Simulation summary

LAK on r2SCAN geometries run on amorphous InGaZnO4 of low density (5.53 g/cm³), O atom (bonded to 1 In, 1 Ga and 1 Zn; 3.03 Å from the defect) at an O vacancy (charge 0; the missing O was bonded to 1 In, 1 Ga and 1 Zn; nearest metals Zn at 1.4 Å, Ga at 1.7 Å, In at 1.9 Å, Zn at 2.8 Å and Zn at 3.4 Å) (remark: such values missed their lab check; a learned potential made the glass) finished: ¹⁷O NMR quadrupolar coupling parameter C_Q = 3.81 MHz